DFT results

| Compound | Space group | Functional | Result | experiment |
|---|---|---|---|---|
| Al$_2$TiCl$_8$ | P2$_1$/c | r2SCAN+U+rVV10 | average Bader volume per Al atom 4.6 Å³; average Bader volume per Ti atom 12.2 Å³; average Bader volume per Cl atom 32.6 Å³ | - |
| KHg$_2$F$_7$ | Cmmm | DFT (r2SCAN) | d$_{NN}$(Hg–F) 2.13 Å; d$_{NN}$(K–F) 2.98 Å | - |
| ordered Sc$_{4.5}$Al$_{1.5}$N | P-3m1 | DFT (r2SCAN) | bulk elastic modulus 93 GPa | - |
| Pd$_6$AlSb$_2$ | P-62m | DFT (r2SCAN) | CIELAB lightness L* 82; CIELAB a* -3; color parameter b* 6; C* (CIELAB color) 6 | - |
| YMg15 | P-6m2 | DFT (r2SCAN) | interband ε$_2$ at 3 eV 4.6; interband ε$_2$ at 5 eV 1.0 | - |
| Ba$_2$CaGa$_2$As$_4$ | C2/m | r2SCAN+rVV10 | occupied As 4s band centre relative to the VBM -10.24 eV; 4p-projected electron count per As site in the occupied bands 4.3; occupied As 4p band centre relative to the VBM -2.20 eV | - |
| CAS2 | P-3c1 | DFT (r2SCAN) | B/G ratio 2.12; longitudinal wave speed c$_L$ 7.86 km/s; transverse sound velocity 4.23 km/s; mean acoustic wave velocity 4.72 km/s; Debye temperature θ$_D$ 601 K; minimum lattice thermal conductivity 1.7 W/(m K) | CaAl2Si2O8 (Ca-feldspar, P-1): transverse speed of sound 3.75 km/s; CaAl2Si2O8 (P-1): Debye temperature 546 K (298 K, from elastic constants); CaAl2Si2O8 (plagioclase, P-1): longitudinal speed of sound 7.29 km/s (polycrystal) |
| Ca$_3$Ag$_2$Ge$_3$ | Cmcm | DFT (r2SCAN) | formation energy per atom -0.55 eV/atom | - |